Calculated properties

rhombohedral perovskite LaAlO3, Al vacancy complexed with a Ca dopant on a La site by DFT (r2SCAN) (remark: the host may rearrange around Ca_La–v_Al(0); a level of Ca_La–v_Al may be missing) => metastable ε(0/1-) − E_v 0.62 eV